Calculations on an isolated 0.68 nm thick (111) slab of platinum (Pt) (No. 225) (3 atomic layers thick, top surface covered by an ordered hydrogen overlayer at 7.5 atoms nm⁻²) with RPBE on rescaled PBEsol geometries (remark: not checked against measurements) yield a [E(slab + n H) − E(slab) − (n/2) E(H2)]/n without ZPE of -0.34 eV.